Q: What does r²SCAN give for MgRuAl2 in Fm-3m?
A: The ρ is 5.05 g/cc, the cohesive energy per atom is 4.11 eV atom⁻¹ and the DOS at E_F is 0.568 per eV per atom.

Task: estimate the r²SCAN result for AlGaTi₂ in P4/mmm, #123.
Answer: atomic volume 16 Å³ per atom

Q: What does r²SCAN give for MgBeSn2P4 in I-4?
A: The E_f is -0.3 eV atom⁻¹.

Q: What does DD-RSH-CAM with spin-orbit coupling give for ScGeSe₃ in P-31m, #162?
A: The calculated E_g^dir − E_g (DD-RSH-CAM) is 0.02 eV.

Task: estimate the r²SCAN result for Ir6InSn2B3 in P-62m.
Answer: ρ 14.14 g/cc, E_hull (compound itself excluded from the hull) 22 meV atom⁻¹, cohesive energy per atom 6.10 eV atom⁻¹ and DOS at E_F 0.23 per eV per atom

Task: estimate the r²SCAN result for the (001) face of MoTaTi in Cm, #8.
Answer: surface energy 2.0 J m-2

Task: estimate the r²SCAN result for V₂LaSr₂O₇ in C2/m, #12.
Answer: atomic volume 13 Å³ per atom

Q: What does r²SCAN give for the (21-30) face of Ta₂Zr₃N₄ in P6₃/mmc, #194?
A: The surface energy is 2.4 J m-2.

Q: What does r²SCAN give for the (20-1) face of TiGe₂₃N₃₂ in C2/m, #12?
A: The surface energy is 2.2 J m-2.

Q: What does r²SCAN give for HfCsAsS in P2₁/m, #11?
A: The net magnetic moment μ is 0.0 Bohr magnetons per atom.

Q: What does r²SCAN+rVV10 give for caesium trivanadate in P2₁/m, #11?
A: The atomic volume is 14 Å³ per atom.

Q: What does r²SCAN give for SrTlO₂ in R-3m, #166?
A: The E_f is -1.7 eV atom⁻¹.

Task: estimate the r²SCAN result for the (113) face of Pt₃Ni₂Mn in Pmmm, #47.
Answer: E_vac − E_F 5.0 eV

Q: What does the study of adsorption in BEEF-vdW (on RPBE's structures) give for the (230) face of Ti₃GeSi₂ in Pnma, #62 (slab: large)?
A: The BEEF-vdW ensemble uncertainty in the H adsorption energy is 0.07 eV, the BEEF-vdW ensemble uncertainty in the N adsorption energy is 0.25 eV and the Bayesian error estimate (BEEF-vdW) for the difference in hydrogen and nitrogen adsorption energies is 0.23 eV.

Task: estimate the r²SCAN result for the (001) face of In₈NiMg₂ in P4/mmm, #123 (remark: on the MgIn side of (001), next to In and Mg).
Answer: r2SCAN E_act for CO_ads dissociation 1.58 eV, dissociative adsorption barrier of gas-phase CO (r2SCAN) 1.17 eV, dissociative chemisorption energy of CO with fragments on neighbouring sites at the r²SCAN level -0.58 eV and TS energy for CO bond scission calculated with the r2SCAN meta-GGA 1.17 eV

Task: estimate the r²SCAN result for Ti₅ZrHf₃ in P-62m, #189.
Answer: maximum local magnetic moment 0.63 μ_B, magnetic polarization J 0.01 T, Fermi-level spin polarization magnitude 2 % and lowest energy among non-FM spin configurations, referenced to FM -9 meV per magnetic atom